First-principles data

Within DFT (r2SCAN), cubic InIrZrMg [#216] (at 600 K) is found to have a lattice thermal conductivity of 2.8 W/m-K, a phonon thermal conductivity of the isotopically pure crystal of 2.9 W/m-K, a lattice thermal conductivity κL for 100 nm grains of 2.4 W/m-K, a thermal diffusivity due to phonons of 1.3 mm²/s, a CV/V of 2.27 MJ/(m³ K) and an anharmonic phonon linewidth as a percentage of phonon frequency (weighted by heat capacity) of 2.7.

Within r2SCAN with spin–orbit coupling, free carriers (electrons) in rhombohedral octalithium stannate (Li8SnO6) [#148] is found to have a Seebeck coefficient (1e+18 cm⁻³ doping, 600 K) of -524 μV/K, a Seebeck coefficient (1e+19 cm⁻³ doping, 600 K) of -328 μV/K, a Seebeck coefficient (1e+20 cm⁻³ doping, 600 K) of -148 μV/K and a Seebeck coefficient (1e+21 cm⁻³ doping, 600 K) of -41 μV/K.